Sr₃As₄ in Fdd2, orthorhombic (carriers: electrons, per-atom: 0.1) was studied in GGA-PBEsol, where its SC transition temperature (electron-doped, 0.1 e⁻/atom) equals 5.2 K, its anisotropic Tc at a doping of 0.1 electrons per atom equals 5.4 K, its electron-phonon coupling constant λ at a doping of 0.1 electrons per atom equals 0.82 and its ω_log at an electron doping of 0.1 e/atom equals 9.4 meV.